Pt2SSeTe2 in R3m
functional: LDA
average volume per atom: 21.0 Å³ per atom